Calculated properties

Calculations on FrAg2CuSe2 (C2/m) with GAM yield a lowest optical phonon at the zone centre (negative if imaginary) of 35.14 cm⁻¹.
With HSE06 hybrid DFT, we obtain for Ca2PdGa3Al4 (P-4m2, tetragonal) a lowest optical phonon at the zone centre (negative if imaginary) of 57.82 cm⁻¹.